We ran PET-OMat-S (machine-learned potential) on Mg2PbGeN4 (space group Pmn21) and found that its formation energy from the elements is -0.3 eV atom⁻¹.
When MgScS2 (space group R-3m) is calculated with AM05, the formation energy from the elements is -1.6 eV atom⁻¹.
When InAl2BP4 (space group R3m) is calculated with LAK (remark: doubtful: it includes the strain energy of another functional's geometry), the formation energy from the elements is -0.3 eV atom⁻¹.
When BaSrAl2Ga2O8 (space group P-3) is calculated with PBEsol+D3 (remark: doubtful: it includes the strain energy of another functional's geometry), the formation energy from the elements is -2.8 eV atom⁻¹.